vdW-DF3-opt2 run on InAlB8P6Sb4 (#6) (remark: doubtful: it includes the strain energy of another functional's geometry) finished: InB4P3Sb2–AlB4P3Sb2 mixing energy (R3m endmembers as reference) = -2.186 meV per atom